We ran r²SCAN+D3(BJ) on monoclinic C₅H₅NO₃S in P2₁/c (at 2 GPa) and found that its lowest optical-branch frequency at the BZ center (negative for an imaginary mode) is 28.47 cm-1.
When Fe2TeS6 in P42/mnm (at 15 GPa) is calculated with PBEsol, the density of states within about 0.4 eV of the Fermi energy is 0.637 states/eV per atom, the spin polarization around the Fermi energy is -11.10 % and the maximum site-projected spin moment is 0.909 Bohr magnetons.